DFT results

* Ti8Co7Ir [I4/mmm]: r2SCAN a-axis lattice constant 8.496 Å, c 6.020 Å, ρ_calc 7.549 g/cm^3, average nearest-neighbor distance 2.582 Å, shortest center-to-vertex distance in the Ti coordination polyhedron 2.570 Å, longest Ti bond length in the first coordination shell 3.053 Å
* Pt2Al3 [P-3m1], uniaxial strain ε = -2% along [11-20]: HSE12s theoretical E_gap 0.00 eV
* V11Mn [Immm]: PET-OMat-S (machine-learned potential) (remark: without LO-TO splitting) maximum zone-center phonon frequency (no LO-TO splitting) 279 cm-1
* PS2 [C2/m]: HSE06+D3 average distance from the P site to its first coordination shell 2.080 Å